Calculations on Tl2Ca2O5 (C2/m) with HSE06 yield a calculated least direct gap of 1.74 eV. With HSE06, we obtain for Te7S2 (C2) a calculated least direct gap of 1.14 eV. With r²SCAN+rVV10, we obtain for Gd2CoIrB4 (P21/m) a volume of 12.2 Å³ per atom. With r²SCAN+rVV10, we obtain for SnSeS (P-3m1) an energy of formation of -0.47 eV per atom. Calculations on Ir3AlGe3 (P41212) with HSE06 yield a calculated band gap of 0.64 eV. With r²SCAN+rVV10, we obtain for the (22-1) surface of Mg3TeSe2 (Cc) a surface energy of 0.69 J/m². Calculations on Sc8AsSe7 (Fm-3m) with r2SCAN yield a density of 5.02 g/cm³, an energy above competing phases of 18 meV/atom, a cohesive energy of 5.10 eV/atom and a states at Fermi level of 0.56 per eV per atom. Calculations on Lu2SiPO6N (Cm) with HSE06 yield a net moment of 0.00 μB per atom.